DFT results

compound & case & method & remark & result \\
\hline
clean Ta(110) surface & Cl atom (in Cl3Hf; bonded to Hf, and to 3 Ta of the surface; one of 2 alike) of the adsorbed product of the step HfCl4 → HfCl3* + Cl*, adsorbed at an areal density of 0.81/nm² & r²SCAN ΔSCF on r²SCAN+rVV10 geometries & its lab check passed, but had no case like this; the product may have lower forms & core-level Cl 2p3/2 binding energy (from the Fermi level, calibrated to one measured line) 200.29 eV \\
alpha-Al$_{2}$O$_{3}$ & zinc-zinc pair (ZnAl–ZnAl), charge -1, spin 1/2, about C1 symmetry, nucleus: Zn with 6 O at 1.92 to 2.16 Å, part of the defect, 2.08 Å from the atom with the most spin & HSE06 & HSE06, which gave the structure, may spread the hole too far; the isotropic part lacks core polarization & principal ⁶⁷Zn hyperfine value (smallest in size) -21.3 MHz; principal ⁶⁷Zn hyperfine value (middle in size) -48.4 MHz; principal ⁶⁷Zn hyperfine value (largest in size) -56.0 MHz \\